First-principles data

Formula; Space group; System; Functional; Remark; Result
B2 AgY(110) surface; -; top layer AgY, then AgY; r²SCAN; -; tensile surface stress averaged over directions 1.0 N/m
Ba₂GeTe₂Se₂(001) surface; P2₁/m; top layer Ba, then Te; r2SCAN+rVV10; -; outer atoms move out from slab middle (Ba) -0.38 Å
manganese(IV) selenite(001) surface; P2₁/c; top layer O, then Mn, from the bulk band edges; HSE06; -; electron affinity 5.7 eV
Ba3AgBiO6; R-3c; (11-20) surface, ending in Ba2O2 over Ba, from the bulk band edges; HSE06; -; ionization energy 4.3 eV
β-gadolinium dihydride(111) surface; -; top layer H, then Gd; r²SCAN; -; work function 2.9 eV
long-period superstructure ε-SnCu₃; -; dilute Al impurity; r²SCAN; "it replaces Sn; with a chemical potential of 0.0 eV for the replaced atom"; heat of solution from its element -0.77 eV
cadmium telluride; P6₄22; tellurium-on-cadmium antisite; r2SCAN+rVV10 with HSE06 band edges; -; "unpaired electrons (charge +2) 0.00; unpaired electrons (charge +1) 1; unpaired electrons (charge 0) 0.00; unpaired electrons (charge -1) 1"
β-gallium oxide; -; complex formed by fluorine on the oxygen site and carbon on the oxygen site; r²SCAN; "C_O–F_O(+5) may not be converged; the host may rearrange around C_O–F_O(+3)"; transition level above valence band (+5/+3) 0.91 eV
LaAlO3; R-3c; Au migration by the interstitial mechanism, rhombohedral, charge -1; HSE06; -; migration barrier (within the (1 -1 2) plane) 0.92 eV
InMg₂AgS₄; I-42m; cerium on the silver site; r2SCAN with HSE06 band edges; further charges may be stable; "transition level above valence band (+2/+1) 2.18 eV; transition level below conduction band (+2/+1) 0.63 eV"
Y3ScO6; R-3; O vacancy, site 18f at 0.03 0.21 0.4, in the growth that favours it most; r2SCAN with HSE06 band edges; further charges may be stable; "formation energy with Fermi level at valence band top (charge +2) -6.87 eV; formation energy with Fermi level at valence band top (charge +1) -3.73 eV; formation energy with Fermi level at valence band top (charge 0) 0.51 eV; formation energy with Fermi level at valence band top (charge -1) 6.16 eV; formation energy with Fermi level at valence band top (charge -2) 12.18 eV"
NbGaSr₂O₆; I4/m; hydrogen interstitial; r2SCAN with HSE06 band edges; -; "transition level above valence band (+1/-1) 3.87 eV; transition level below conduction band (+1/-1) 1.09 eV"